Zr$_{2}$AuZn (Pmmm, #47) was studied in HSE06, where its calculated E$_{gap}$ equals 0.0 eV. Within rVV10, HfTaS2Se2 (P2/m) is found to have a calculated E$_{gap}$ of 0.0 eV. Within r²SCAN, ScCdNi$_{4}$ (F$\bar{4}$3m, #216) (on the lattice of ScMnNi4) is found to have a calculated E$_{gap}$ of 0.0 eV. Mg6Pd2Al (P-3m1) was studied in optB88-vdW (remark: doubtful: it includes the strain energy of another functional's geometry), where its ΔE$_{f}$ equals -0.3 eV atom⁻¹. Within LDA, HgMg$_{3}$Te$_{4}$ (Amm2, #38) (-1% uniaxial strain along [001]) is found to have a ΔE vs. the undeformed cell of 0.204 meV/atom and an applied uniaxial stress (σ > 0 for tension) of -0.194 GPa. Sc$_{3}$In$_{2}$Al$_{2}$N$_{7}$ (R$\bar{3}$m, #166) was studied in GGA-PBEsol, where its cell volume per atom equals 11 Å^3/atom. Within HISS+SOC, Be3Hg2ZnS6 (P3m1) is found to have a cell volume per atom of 18 Å^3/atom. Nb$_{4}$GaC$_{2}$P (P$\bar{6}$m2, #187) was studied in r²SCAN, where its D(E) averaged from about 0.2 eV below to about 0.2 eV above E$_{F}$ equals 0.357 states/eV per atom.